Q: What does r2SCAN+U give for the (100) surface of MgMo2O4 [No. 227] (top layer half a layer of Mo2O4, then Mg, from the bulk band edges)?
A: The conduction band minimum below the vacuum level is 2.57 eV.

Task: estimate the r2SCAN+rVV10 result for the (110) surface of MgZnSn2As4 [No. 82] (top layer ZnSnAs2, then As, from the bulk band edges).
Answer: ionisation energy 5.33 eV

Q: What does r2SCAN+rVV10 give for the (001) surface of In2AlSb3 [No. 119] (top layer half a layer of In, then Sb and Al, from the bulk band edges)?
A: The ionisation energy is 4.53 eV.

Task: estimate the r2SCAN meta-GGA result for a self-trapped hole (STH) in Y2O2Te [No. 139] (remark: no self-trapped carrier was found).
Answer: polaron self-trapping energy 0.00 eV